Computed values

Task: estimate the LAK ΔSCF on r2SCAN geometries result for a Ga atom (neighbours O at 1.84, 1.90 and 1.90 Å; H at 1.53 Å; nearest metal Ga at 3.00 Å; 1.53 Å from the defect) at interstitial H (charge -1; as H on metal; nearest metals Ga at 1.5 Å, Ga at 2.7 Å, Ga at 2.9 Å, In at 3.2 Å and Ga at 3.3 Å) in In-Ga-O in the amorphous phase (In:Ga at. ratio 1:5) (remark: not checked against measurements; a learned potential made the glass; usually not the lowest form at this charge; includes a lasting rearrangement of the glass; without the cell's charged background, about 0.2 eV higher per unit of positive charge).
Answer: Ga 2p XPS binding energy shift vs. the mean over Ga atoms in the defect-free film 0.11 eV

Task: estimate the HSE06 ΔSCF on r2SCAN geometries result for a Ga atom (neighbours O at 1.84, 1.85 and 1.85 Å; H at 1.61 Å; nearest metal Ga at 3.08 Å; 1.61 Å from the defect) at an O vacancy holding two H (charge 0; as two H on metals; the missing O was bonded to 1 In and 2 Ga; nearest metals Ga at 1.8 Å, In at 2.2 Å, Ga at 2.4 Å, Ga at 3.4 Å and Ga at 3.8 Å) in a-In–Ga–Zn–O with cation ratio In:Ga:Zn = 2:3:1 (remark: not checked against measurements; a learned potential made the glass).
Answer: Ga 2p XPS binding energy shift vs. the mean over Ga atoms in the defect-free film -0.22 eV

Task: estimate the r2SCAN ΔSCF on HSE06 geometries result for a Ga atom (bonded to 4 N at 1.92 to 2.02 Å; 2.4 Å from the defect's centre; 3.5 Å into the GaN from the interface at the Ga face (0001) of GaN) at interstitial H (charge +1; 1.3 Å into the GaN from the interface at the Ga face (0001) of GaN) in a stack of Al2O3/GaN(0001) interface (remark: atoms' shifts narrowly missed their lab check; one small model of the interface; the glass has partly ordered).
Answer: Ga 2p XPS peak shift towards higher binding energy from the mean peak position inside defect-free GaN 0.51 eV

Q: What does LAK ΔSCF on r2SCAN geometries give for a Ga atom (neighbours O at 1.83, 1.83, 1.83 and 1.89 Å; nearest metal Zn at 2.73 Å; 3.57 Å from the defect) at interstitial H (charge +1; as a hydroxyl; nearest metals Ga at 2.2 Å, Ga at 2.4 Å, Ga at 2.6 Å, Ga at 3.1 Å and Zn at 3.3 Å) in amorphous Ga-Zn oxide (Ga:Zn = 2:1) (remark: not checked against measurements; a learned potential made the glass; without the cell's charged background, about 0.2 eV higher per unit of positive charge)?
A: The Ga 2p XPS binding energy shift vs. the mean over Ga atoms in the defect-free film is -0.13 eV.

Task: estimate the r2SCAN ΔSCF result for a random atom in amorphous In-Ga-Zn oxide (In:Ga:Zn = 5:1:6) (defect-free) (remark: not checked against measurements; a learned potential made the glass).
Answer: Ga 2p ⟨ΔE_b⟩ over 14 sites (zero at the mean Ga binding energy of the film without defects) -0.02 eV, lowest Ga 2p core-level shift among 14 sites, relative to the mean Ga 2p binding energy of the defect-free film -0.35 eV, Ga 2p BE shift vs. the defect-free film's Ga mean (highest of 14 sites) 0.41 eV, site-to-site variation (1σ) in the Ga 2p core-level shift across 14 sites 0.20 eV, average Ga 2p binding energy shift of the 9 Ga atoms coordinated by 4 O, with respect to the Ga average in the defect-free film 0.01 eV and average Ga 2p binding energy shift of the 5 Ga atoms coordinated by 5 O, with respect to the Ga average in the defect-free film -0.09 eV

Task: estimate the HSE06 ΔSCF on r2SCAN geometries result for a random atom in In-Ga-O in the amorphous phase (In:Ga at. ratio 1:1) (defect-free) (remark: not checked against measurements; a learned potential made the glass).
Answer: Ga 2p ⟨ΔE_b⟩ over 16 sites (zero at the mean Ga binding energy of the film without defects) -0.04 eV, lowest Ga 2p core-level shift among 16 sites, relative to the mean Ga 2p binding energy of the defect-free film -0.41 eV, Ga 2p BE shift vs. the defect-free film's Ga mean (highest of 16 sites) 0.30 eV, site-to-site variation (1σ) in the Ga 2p core-level shift across 16 sites 0.22 eV, average Ga 2p binding energy shift of the 9 Ga atoms coordinated by 4 O, with respect to the Ga average in the defect-free film 0.05 eV and average Ga 2p binding energy shift of the 6 Ga atoms coordinated by 5 O, with respect to the Ga average in the defect-free film -0.14 eV

Task: estimate the r2SCAN ΔSCF result for a Ga atom (neighbours O at 1.95, 1.95, 1.97 and 2.11 Å; H at 1.58 Å; nearest metal Zn at 2.87 Å; 1.58 Å from the defect) at an O vacancy holding two H (charge 0; as two H on metals; the missing O was bonded to 1 In, 1 Ga and 1 Zn; nearest metals Zn at 1.8 Å, Ga at 2.1 Å, In at 2.6 Å, Ga at 3.1 Å and Ga at 3.2 Å) in amorphous In-Ga-Zn oxide (In:Ga:Zn = 1:2:1) (remark: not checked against measurements; a learned potential made the glass).
Answer: Ga 2p XPS binding energy shift vs. the mean over Ga atoms in the defect-free film 0.04 eV

Q: What does HSE06 ΔSCF on r2SCAN geometries give for a Ga atom (with a share of the trapped electrons; neighbours O at 1.84, 1.92 and 1.98 Å; nearest metal Ga at 2.40 Å; 1.66 Å from the defect) at an O vacancy holding one H (charge -1; as H on metal; the missing O was bonded to 3 Ga; nearest metals Ga at 1.6 Å, Ga at 1.7 Å, Ga at 2.1 Å, Ga at 3.2 Å and Ga at 3.6 Å) in Ga-Zn-O in the amorphous phase (Ga:Zn at. ratio 5:1) (remark: not checked against measurements; a learned potential made the glass; metals trap two of the electrons; without the cell's charged background, about 0.2 eV higher per unit of positive charge)?
A: The Ga 2p XPS binding energy shift vs. the mean over Ga atoms in the defect-free film is -0.26 eV.